{"formula": "CuAsCl", "sg": "P-3m1", "xc": "r2SCAN+rVV10", "density [g/cm³]": 4.65, "cohesive energy [eV/atom]": 3.30}
{"formula": "MnPtF6", "sg": "R-3", "xc": "r2SCAN", "density [g/cm³]": 5.70, "cohesive energy [eV/atom]": 3.88, "expt.": "density = 5.64 g/cm³ (LiSbF6 type, powder)"}